First-principles data

Within r2SCAN+rVV10, Ca2Ni (space group #12) is found to have an energy width ΔE of the hyperbolic window of 0.00 eV and an interband ε2 averaged over 800–2500 nm of 31. SrZnOTe (space group #19) was studied in r2SCAN + spin-orbit coupling, where its spin splitting of the valence band equals 0.00 meV and its magnitude of the conduction-band spin splitting equals 0.00 meV. Ca2MgAu4Si3 (space group P-4m2) was studied in r2SCAN, where its dip position in the reflection spectrum equals 470 nm and its reflectivity at the bottom of the spectral dip equals 43 %. Within r2SCAN + spin-orbit coupling, Rb2K2OI2 (space group #139) is found to have a r2SCAN gap with SOC of 1.72 eV. Within r2SCAN, Hf4Ta2Zn3C3 (space group #15) is found to have a mean Bader effective charge QB of Hf of 1.68 e, a mean Bader effective charge QB of Ta of 1.30 e, a mean Bader effective charge QB of Zn of -0.94 e and a mean Bader effective charge QB of C of -2.17 e. Nb2Co5GaB2 (space group #127) was studied in r2SCAN, where its Ga 4p PDOS per atom integrated over occupied states equals 2.5, its Ga 4p-band center vs. EF (occupied states) equals -3.93 eV, its B 2p PDOS per atom integrated over occupied states equals 2.7 and its B 2p-band center vs. EF (occupied states) equals -4.53 eV. YAg3S3 (space group #148) was studied in r2SCAN, where its electron band mass equals 0.39 m_0. Within r2SCAN, LaCu2Zn4 (space group #139) is found to have a formation energy per atom of -0.2 eV/atom. FrTcO4 (space group #141) was studied in HSE06, where its calculated minimum direct band gap equals 5.02 eV, its calculated E_gap with SO coupling equals 5.02 eV and its calculated direct gap Eg,dir with spin-orbit coupling included equals 5.02 eV. Within r2SCAN, TaCo4B2 (space group #65) is found to have a μ_0M_s of 0.92 T and a degree of spin polarisation at the Fermi energy of -26 %. Within r2SCAN, Mg2PtSi (space group #194) is found to have an electronic density of states at the Fermi level N(EF) of 0.20 per eV per atom. Within r2SCAN, Li2AgHgF6 (space group #1) is found to have an E_above_hull of 58 meV/atom, an E_coh per atom of 3.27 eV/atom, a mass per unit volume of 5.71 g/cc and a spin-orbit-corrected formation energy per atom of -2.091 eV/atom. NaMn2CrCl8 (space group P2/m) was studied in r2SCAN+U, where its effective mass mn* for electrons 2° away from [10−1] equals 0.49 m_0, its electron effective mass along [101] equals 3.8 m_0 and its me*[010] equals 10 m_0. NiPd2Zn3 (space group P4/mmm) was studied in r2SCAN, where its average QTAIM atomic volume of Ni equals 12.5 Å³, its average QTAIM atomic volume of Pd equals 16.4 Å³ and its average QTAIM atomic volume of Zn equals 11.2 Å³. MgPt3Ga3 (space group #148) was studied in r2SCAN, where its calculated bandgap equals 0.0 eV. BaCaSn2O6 (space group #31) was studied in r2SCAN, where its O 2p PDOS per atom integrated over occupied states equals 5.2 and its band center ε_2p − E_VBM of occupied O states equals -1.62 eV.